{"formula": "rhombohedral Cd2S3SeZn2", "sg": "R3m", "case": "(11-20) surface, 6.0 Å slab", "xc": "r²SCAN+D4", "electron affinity χ [eV]": 3.76}
{"formula": "orthorhombic Ba2Bi2Mg", "sg": "Cmc2_1", "case": "(100) surface, 5.0 Å slab", "xc": "PBEsol", "electron affinity χ [eV]": 1.80}
{"formula": "BaZrF6", "sg": "Cmme", "case": "(110) surface, 15.8 Å film", "xc": "HSE06", "electron affinity χ [eV]": 1.30}
{"formula": "BaSrTe2", "sg": "P4/mmm", "case": "(110) surface, 17.0 Å film", "xc": "r²SCAN", "electron affinity χ [eV]": 2.44}
{"formula": "orthorhombic BaCaSi", "sg": "Pnma", "case": "(010) surface, 12.5 Å slab", "xc": "BLYP", "electron affinity χ [eV]": 2.26}
{"formula": "orthorhombic perovskite GeO3Zn", "case": "(100) surface, 7.6 Å slab", "xc": "r²SCAN", "electron affinity χ [eV]": 4.84}
{"formula": "cubic AsCrSe", "sg": "P2_13", "case": "(001) surface, 9.0 Å slab", "xc": "r²SCAN", "electron affinity χ [eV]": 4.84}
{"formula": "BaS2", "sg": "C2/c", "case": "(010) surface, 7.0 Å film", "xc": "SCAN", "electron affinity χ [eV]": 1.95}